{"formula": "O3 over hydroxylated h-La2O3(0001) (hexagonal, 10.0 OH per nm²)", "case": "coverage 0.83 per nm², intact", "xc": "HSE06-D3//r2SCAN+rVV10", "remark": "not checked against measurements; one of several forms of this termination; the surface is metastable, as it has a lower form", "adsorbate binding energy E_b (more negative = stronger binding) [eV]": -1.23}
{"formula": "GaP", "sg": "F-43m", "case": "substitutional S on the P sublattice at an anti-phase boundary on (110), after sliding sideways from the ideal structure, charge +1", "xc": "r2SCAN (VASP)", "Bader charge of S at the site nearest the fault plane [e]": -0.8, "minimum S–P separation for the site nearest the fault plane [angstrom]": 2.198, "S off-site displacement (site nearest the fault plane) [angstrom]": 0.03, "Bader charge on S in the bulk-like region far from the fault [e]": -0.9, "smallest sulfur–gallium separation well away from the fault [angstrom]": 2.456, "off-center displacement of S far from the fault [angstrom]": 0.00}
{"formula": "PdTe2", "sg": "P-3m1", "case": "r2SCAN structure", "xc": "r2SCAN + SOC + Boltzmann transport with a constant mean free path", "remark": "not checked against measurements; without dispersion, so weakly bound layers or chains may lie too far apart", "relative resistivity change in a transverse magnetic field (orbital effect, averaged over three axes, B times mean free path of 100 T nm) [%]": 1.9, "relative resistivity change in a transverse magnetic field (orbital effect, averaged over three axes, B times mean free path of 1000 T nm) [%]": 55, "three-axis-averaged longitudinal orbital magnetoresistance at Bλ = 100 T·nm [%]": 1.3, "three-axis-averaged longitudinal orbital magnetoresistance at Bλ = 1000 T·nm [%]": 38}
{"formula": "an isolated pair of neutral Ar and Hg atoms", "case": "lowest electronic state found", "xc": "scalar-relativistic r2SCAN", "ε_HOMO(R = 2.2 Å) [eV]": -5.55, "ε_HOMO(R = 2.4 Å) [eV]": -5.99, "ε_HOMO(R = 2.6 Å) [eV]": -6.32, "ε_HOMO(R = 2.8 Å) [eV]": -6.56, "ε_HOMO(R = 3 Å) [eV]": -6.72, "ε_HOMO(R = 3.25 Å) [eV]": -6.85}